Formula & Symmetry & Functional & Reflectance at 450 nm [%] & Reflectance at 550 nm [%] & Reflectance at 633 nm [%] & Reflectance at 650 nm [%] \\
\hline
Pd$_{2}$RhRu & R3m & r²SCAN & 71 & 73 & 73 & 74 \\
Sc$_{3}$OS & Cmcm & r²SCAN & 35 & 47 & 50 & 50 \\
Au$_{6}$Sr$_{2}$Si$_{3}$ & P$\bar{6}$2m & r²SCAN & 45 & 53 & 59 & 61 \\
Bi$_{2}$Au$_{2}$SrBa & P$\bar{3}$m1 & r2SCAN+rVV10 & 50 & 56 & 50 & 50 \\
In$_{4}$NiBa & Cmcm & r²SCAN & 60 & 63 & 66 & 67 \\
AgBiTeO6 & P-31c & r²SCAN & 15 & 12 & 10 & 11 \\
AlSc$_{5}$ & P4/mmm & r²SCAN & 49 & 48 & 51 & 52 \\
BaCu3S3 & Pm-3n & r²SCAN & 27 & 18 & 13 & 12 \\
LaMgSn & P63/mmc & r²SCAN & 50 & 42 & 46 & 47 \\
Chevrel-phase Mo$_{6}$NaSe$_{8}$ & - & r²SCAN & 37 & 41 & 36 & 36 \\
Ga$_{2}$Cu$_{3}$Pt$_{3}$ & Pmmm & r²SCAN & 55 & 58 & 62 & 63 \\
Zn$_{2}$NiMgLa & Imm2 & r²SCAN & 62 & 62 & 59 & 59 \\
BaLaCu2Si2 & P-3m1 & r²SCAN & 31 & 35 & 54 & 56 \\
BiZr & Cmcm & r²SCAN & 45 & 49 & 51 & 50 \\
Au$_{2}$Pd$_{3}$Ca & P6/mmm & r²SCAN & 54 & 60 & 62 & 62 \\
NiCa & Cmcm & r²SCAN & 51 & 47 & 52 & 52 \\
IrCa$_{2}$Ge$_{3}$ & Fmmm & r²SCAN & 42 & 39 & 50 & 51 \\
ZnMg & Cmmm & r²SCAN & 85 & 81 & 84 & 84 \\
SnHg$_{3}$Ba$_{2}$ & Cm & r²SCAN & 53 & 52 & 56 & 56 \\
Al$_{2}$Nb$_{3}$ & P4/mbm & r²SCAN & 50 & 50 & 50 & 50 \\
Ag$_{2}$ZrSc$_{3}$ & P4/mmm & r²SCAN & 46 & 48 & 57 & 57 \\
YZrGa & P4/nmm & r²SCAN & 45 & 50 & 54 & 55 \\
GaCuBa & P2$_{1}$3 & r²SCAN & 53 & 56 & 56 & 58 \\
GaNiTa$_{4}$ & I422 & r²SCAN & 50 & 50 & 53 & 54 \\